Compound & Symmetry & Case & observed & Theory & Remark & Result \\
\hline
As8 B15 In1 P8(010) slab & C2 & - & - & DFT-r2SCAN & - & surface energy 1.50 J m-2 \\
Cu1 S1 Te1 Y1 & P2$_{1}$/c & - & - & r²SCAN+rVV10 & another defect is cheaper & lowest formation energy of an A$_{B}$ + B$_{A}$ antisite defect pair 3.07 eV \\
wurtzite InSb & P6$_{3}$mc & - & InSb (F-43m): cohesive energy = 542 kJ/mol (heats of formation); InSb (cubic, F-43m): density = 5.78 g/cm³ & r²SCAN+rVV10 & - & density 5.67 g/cm³; formation energy with respect to competing phases 9 meV/atom; atomization energy per atom 2.91 eV per atom \\
Be8 Ge4 Mo1 P16 Si3 & I-4 & - & - & DFT-r2SCAN & the magnetic order is undecided & max. atomic moment 1.14 μB; μ_0M_s 0.04 T; energy gain of the FM state over the most stable alternative spin configuration -6 meV per magnetic atom \\
Ba4BiS2 & Cmcm & - & - & DFT (LDA) & - & average volume per atom 36.0 A^3/atom \\
Pd4Cu3Si & I4/mmm & (114) surface & - & DFT-r2SCAN & - & E$_{vac}$ − E$_{F}$ 4.84 eV \\
Cu1 O8 Tm1 W2 & P2/c & - & - & DFT-HSE06 & 4f levels left out & theoretical bandgap 2.40 eV \\
As1 Nb1 Ni1(111) slab & Pnma & spin-unpolarized & - & r²SCAN+rVV10 & - & surface energy 1.99 J m-2 \\
Zn3 Zr4 & P6/mmm & - & - & DFT-r2SCAN & - & rigidity modulus 52 GPa; modulus of elasticity 134 GPa \\
Ge53 Ti1 & F-43m & - & - & DFT-r2SCAN & - & total magnetic moment per atom 0.00 μB/atom \\
F4 Se1 & P2$_{1}$2$_{1}$2$_{1}$ & - & - & r²SCAN+rVV10 & - & average volume per atom 14.5 A^3/atom \\
La5 N4 & Immm & - & - & DFT-r2SCAN & - & average volume per atom 20.7 A^3/atom \\